Computed values

We ran transition-state theory on r²SCAN+rVV10 on dicarbonyl(cyclopentadienyl)(ethyl)ruthenium adsorbed on a full inhibitor layer of bis(dimethylamino)dimethylsilane (bound by SiMe2(NMe2)2 → SiC4H12N* + C2H6N*; 1.1 per nm²) on pristine (100) surface of TiN (A = 1.78 nm² per cell) (remark: not checked against measurements; its electronic state is in doubt; with estimated vibrations) and found that its Arrhenius E_des for intact molecular desorption at 250 °C is 0.87 eV, its log10 of the pre-exponential for desorption of the adsorbed molecule without reaction, in s⁻¹, at 250 °C is 19.0, its log10 of the molecular desorption rate constant in s⁻¹ at 150 °C is 8.7, its log10 of the molecular desorption rate constant in s⁻¹ at 250 °C is 10.7 and its log10 of the molecular desorption rate constant in s⁻¹ at 350 °C is 12.0.
We ran transition-state theory on rev-vdW-DF2//r²SCAN+rVV10 on tetrakis(dimethylamido)molybdenum adsorbed on a full inhibitor layer of aniline (bound by aniline → C6H6N* + ½ H2; 2.7 per nm²), less one molecule per cell, on bare W(110) (1.48 nm² cell) (remark: not checked against measurements; its electronic state is in doubt; with estimated vibrations) and found that its Arrhenius E_des for intact molecular desorption at 250 °C is 0.72 eV, its log10 of the molecular desorption rate constant in s⁻¹ at 150 °C is 10.1, its log10 of the molecular desorption rate constant in s⁻¹ at 250 °C is 11.7 and its log10 of the molecular desorption rate constant in s⁻¹ at 350 °C is 12.8.
When MoOCl4 adsorbed on amorphous SiO2 with a surface F density of 4.1 nm⁻² (A = 1.45 nm² per cell) is calculated with transition-state theory on ωB97M-V//r²SCAN+rVV10 (remark: not checked against measurements; one patch of a glass that a learned potential made; the slab has a lower form), the Arrhenius E_des for intact molecular desorption at 250 °C is 0.66 eV, the log10 of the molecular desorption rate constant in s⁻¹ at 150 °C is 9.0, the log10 of the molecular desorption rate constant in s⁻¹ at 250 °C is 10.6, the log10 of the molecular desorption rate constant in s⁻¹ at 350 °C is 11.6 and the log10 of the molecular desorption rate constant in s⁻¹ at 450 °C is 12.3.
We ran transition-state theory on r²SCAN+rVV10 on tricarbonyl(trimethylenemethane)ruthenium adsorbed on a full inhibitor layer of CF3C2H4SH (bound by CF3C2H4SH → C3H4SF3* + ½ H2; 5.7 per nm²), less one molecule per cell, on bare (0001) face of ruthenium (A = 1.57 nm² per cell) (remark: not checked against measurements; the reference layer relaxed to a lower form; with estimated vibrations) and found that its Arrhenius E_des for intact molecular desorption at 250 °C is 0.58 eV, its log10 of the pre-exponential for desorption of the adsorbed molecule without reaction, in s⁻¹, at 250 °C is 17.6, its log10 of the molecular desorption rate constant in s⁻¹ at 150 °C is 10.6, its log10 of the molecular desorption rate constant in s⁻¹ at 250 °C is 11.9 and its log10 of the molecular desorption rate constant in s⁻¹ at 350 °C is 12.8.
We ran transition-state theory on r²SCAN+rVV10 on tricarbonyl(2,3-dimethylbutadiene)ruthenium adsorbed on bare a-HfO2 (A = 1.19 nm² per cell) (remark: one patch of a glass that a learned potential made) and found that its Arrhenius E_des for intact molecular desorption at 250 °C is 1.26 eV, its log10 of the pre-exponential for desorption of the adsorbed molecule without reaction, in s⁻¹, at 250 °C is 18.8, its log10 of the molecular desorption rate constant in s⁻¹ at 150 °C is 3.7, its log10 of the molecular desorption rate constant in s⁻¹ at 250 °C is 6.6, its log10 of the molecular desorption rate constant in s⁻¹ at 350 °C is 8.6 and its log10 of the molecular desorption rate constant in s⁻¹ at 450 °C is 9.9.
When pentakis(dimethylamido)tantalum adsorbed on a full inhibitor layer of aniline (bound by aniline → C6H6N* + ½ H2; 3.9 per nm²), less one molecule per cell, on bare cubic-phase TaN(100) with a distortion (A = 1.54 nm² per cell) is calculated with transition-state theory on rev-vdW-DF2//r²SCAN+rVV10 (remark: not checked against measurements; its electronic state is in doubt; the ideal slab's distortion is peculiar to this cell; with estimated vibrations), the Arrhenius E_des for intact molecular desorption at 250 °C is 0.75 eV, the log10 of the molecular desorption rate constant in s⁻¹ at 150 °C is 10.7 and the log10 of the molecular desorption rate constant in s⁻¹ at 250 °C is 12.4.
When tricarbonyl(trimethylenemethane)ruthenium adsorbed on a full inhibitor layer of 1,3-diisopropylimidazol-2-ylidene (bound by IiPr → IiPr*; 1.3 per nm²), less one molecule per cell, on bare (111) face of copper (A = 1.48 nm² per cell) is calculated with transition-state theory on optB88-vdW//r²SCAN+rVV10 (remark: not checked against measurements; with estimated vibrations), the Arrhenius E_des for intact molecular desorption at 250 °C is 0.56 eV, the log10 of the molecular desorption rate constant in s⁻¹ at 150 °C is 11.4 and the log10 of the molecular desorption rate constant in s⁻¹ at 250 °C is 12.7.